gas-phase oxidative addition Rh(C2H4)(acac) + Si2H6 → Rh(C2H4)(SiH3)2(acac), acac: acetylacetonate
functional: PW6B95-D3(BJ)//ωB97X-D3(BJ)
remark: the same calculation in ωB97M-V missed its lab check on activation energies
ΔH‡ (298 K, singlet path, vs. separated reactants): -102.8 kJ mol⁻¹

gaseous As(CF3)3⁻, doublet, anion of: tris(trifluoromethyl)arsine
functional: ωB97X-D3(BJ)
minimum center–ligand bond length r(As–C): 2.012 Å
max. central atom-ligand distance d(As-C): 2.173 Å
minimum bond angle θ(C–As–C): 88 deg
max. bond angle C-As-C: 144 deg

Al₃N₄Y [Cm, monoclinic], carbon substituting for nitrogen (C_N), an ordered alloy, on the 2a site with 2 Al + 2 Y neighbours at a mean 1.99 Å
functional: r²SCAN with HSE06 band edges
remark: the host's gap may be too narrow; this method missed its lab check
acceptor ionization energy (-/0): 2.25 eV
(-/0) thermodynamic transition level below the conduction band edge: 1.46 eV

surface step AlH(CH₃)₂Br* + TaBr₄* → Al(CH₃)₂Br* + TaHBr₄* on the aluminum-terminated (110) face of Al₃Ta
functional: harmonic transition-state theory on RPBE//rev-vdW-DF2
remark: close to its periodic image, so may depend on the cell's size; the barrier may be too low, as DFT didn't follow the whole path; a much lower path may exist
lg(k_f/s⁻¹) at 200 °C, site-normalised, unit coverages: -17.0
lg(k_f/s⁻¹) at 300 °C, site-normalised, unit coverages: -12.0
lg(k_f/s⁻¹) at 400 °C, site-normalised, unit coverages: -8.5
lg(k_rev/s⁻¹) at 300 °C, site-normalised, unit coverages: -9.2